Computed values

[HSE06 hybrid DFT] HfZr6In intermetallic (P4/mmm), Va(Zr)× (next to 4 Hf and 8 Zr), supercell of 32 atoms: density of states within about 0.4 eV of the Fermi level = 0.929 states/eV per atom
[HSE06 hybrid DFT] Ti4N3 (R-3m) (remark: doubtful: the average over energy may be far from the value at the Fermi level itself, and can even change the other way): density of states within about 0.4 eV of the Fermi level = 0.341 states/eV per atom
[TM] yttrium palladium arsenide (YPdAs2) (C2/m), Y(Pd)×, supercell of 32 atoms (remark: doubtful: the cells may differ in a second way, such as a distortion that only some of them made, so their differences needn't come from the stated change): density of states within about 0.4 eV of the Fermi level = 0.525 states/eV per atom
[r2SCAN meta-GGA] Mg2Rh intermetallic (P-62m), Ag(Mg) (12-fold site), on 1 of 18 sublattice sites: density of states within about 0.4 eV of the Fermi level = 0.345 states/eV per atom
[DFT-LDA] RuSn2 intermetallic (I4/mcm), Be(Sn), on 1 of 16 sublattice sites: density of states within about 0.4 eV of the Fermi level = 0.648 states/eV per atom
[optPBE-vdW] β-Nb2C (P-31m), B substituting for C (site 2 of 2), 1 in 9: density of states within about 0.4 eV of the Fermi level = 0.558 states/eV per atom
[r2SCAN+rVV10] Ti2ZnN MAX phase, W(Ti), on 1 of 16 sublattice sites: density of states within about 0.4 eV of the Fermi level = 0.486 states/eV per atom
[HSE06 hybrid DFT] PdZn3 intermetallic (C2/m), Va(Zn)× (site 3 of 3), supercell of 32 atoms: density of states within about 0.4 eV of the Fermi level = 0.261 states/eV per atom
[HISS] Nb4Ru intermetallic (P-1): density of states within about 0.4 eV of the Fermi level = 0.563 states/eV per atom
[HSE06 hybrid DFT] Au3Ag7In2 intermetallic (P3m1): density of states within about 0.4 eV of the Fermi level = 0.280 states/eV per atom
[r2SCAN meta-GGA] Ca3Cu2O5 (Immm): density of states within about 0.4 eV of the Fermi level = 0.186 states/eV per atom
[HSE06 hybrid DFT] MgSc2TaN4 (P2/m), neutral N vacancy (next to 2 Mg, 3 Sc and 1 Ta), 32-atom cell: density of states within about 0.4 eV of the Fermi level = 0.161 states/eV per atom